DFT results

According to LAK + Landauer transport, W substituting for Al at the Σ5 (310)[001] symmetric tilt grain boundary in L12 Al3Sc (0.95 solute atoms per nm²) (remark: the same calculation in r2SCAN missed its lab check on pure metals' clean boundaries; may not be converged) has an impurity-induced excess boundary resistance (resistance × area) of 0.1 fΩ m², a specific resistance of 1.91 fΩ m², a mean probability of electron backscattering at the interface of 52.5 % and a G/A (Landauer) of 0.2743 ×10¹⁵ S/m². At the RPBE//r²SCAN+rVV10 level, the reaction 1/2 S2(g) → S(surface) on S-adsorbed Au(100) (θ = 5.9 S/nm², initially adsorbate-free surface) (simulation cell with a 1.34 nm² cross-section parallel to the surface) (remark: r2SCAN+rVV10 missed its lab check; a rebuilt layer, which a real surface needn't reach) shows an average ΔE of reaction over the coverage range from zero to the present coverage of -0.80 eV and a mean ΔE_rxn from 3.0 nm⁻² up to this coverage of -0.75 eV. According to r²SCAN on r²SCAN+rVV10 geometries, a C atom (bonded to 3 H and N; one of 8 alike) of intact adsorbed Hf(NMe2)4 on adsorbate-free In2O3(111) in the bixbyite structure (surface coverage 0.56 nm⁻²) has a Bader atomic charge q(C) in the electronic ground state of 0.32 e, a C Bader charge (core-hole state, incl. hole charge) of -0.78 e, a Bader electron gain ΔN of the adsorbate in response to core ionization (overestimates the transferred charge) of 0.14 and an initial-state C 1s CLS range over like atoms (max − min) of 1.03 eV. At the hybrid DFT (HSE06) level, the Y_Zr–Al_Hf center in ordered Hf0.5Zr0.5O2 (No. 7) (polar orthorhombic phase, Hf and Zr in alternate (001) planes, charge -1, spin 1/2, about C1 symmetry, nucleus: Al with 6 O at 1.91 to 2.02 Å, part of the defect, 1.93 Å from the atom with the most spin) (remark: this charge is never the stable one; the isotropic part lacks core polarization) shows a ²⁷Al isotropic hyperfine coupling constant of -26.1 MHz and a b(²⁷Al) = (A∥ − A_iso)/2 of 1.02 MHz. At the RPBE//r²SCAN+rVV10 level, the reaction NH3(g) + H* → NH2* + H2(g) (exchange with a surface group; the two bonds swap partners) at a surface Si atom on H-covered 4H-SiC(11-20) (1.07 nm² cell) (remark: not checked against measurements) shows a forward barrier from the adsorbed state of 2.58 eV, an ETS relative to the separated reactants of 2.62 eV, a back-reaction barrier from the surface-bound products of 2.63 eV and an overall energy barrier including desorption (largest rise from any state to a subsequent one) of 2.62 eV. At the HSE06 (partly with r²SCAN force constants) + T-matrix level, a Cr_Al center in aluminum arsenide (q = -1, 4 unpaired spins) (remark: not checked against measurements; the defect's scattering is probably a little low; a charged defect's resonance can depend on the cell's size; leaves out scattering by the defect's spin or reorientation; from a small supercell, whose images affect the defect strongly; the force constants are rough) shows a ν_res, lowest resonant scattering frequency of phonons, sharp or broad, from phase shifts of 1.3 THz. At the rev-vdW-DF2 level, an ordered monolayer of the alcohol C4H10O (R-OH → RO* + H*, R = butyl, H* on a surface anion) on bare AlN(10-10) surface (2.59 × 10¹⁴ molecules/cm², 2 per cell) (remark: not checked against measurements) shows a grafting energy per molecule from the vapour onto the ungrafted surface (favourable when negative) of -3.47 eV and an energy change per unit area on reaction of the gas with the uncoated surface (negative if energy is released) of -9.0 eV/nm². According to hybrid DFT (HSE06), B on Si's site next to Mg on Si's site in β-Si3N4 (P63/m) (in its lowest form at each charge) (remark: its two charges lie on unlike sites or axes; not checked against measurements) has an ε(2−/0) − Ev of 1.07 eV, a d(ET − EV)/dp, 0/-2 level of -5 meV/GPa and a ∂(E_CBM − ε(0/-2))/∂P of 19 meV/GPa.